Calculated properties

HSE06//r2SCAN+rVV10 gives the reaction H2O(g) → O(surface) + H2(g) on Ge(111), with one H on each top Ge atom, after adsorbing 7.2 O per nm² (1.25 nm² cell) (remark: r2SCAN+rVV10 missed its lab check on metals) a coverage-averaged reaction energy, 0 → this coverage of 0.12 eV.